First-principles data

Within ωB97M-V//r2SCAN+rVV10, AlCl3 adsorbed on α-cristobalite SiO2(101) with 4.9 F per nm² (coverage 0.61 per nm², intact) (remark: not checked against measurements; counts from the monomer, though the vapour can be largely dimers) is found to have an adsorption energy, defined as E(adsorbate/surface) − E(surface) − E(free adsorbate) of -0.73 eV.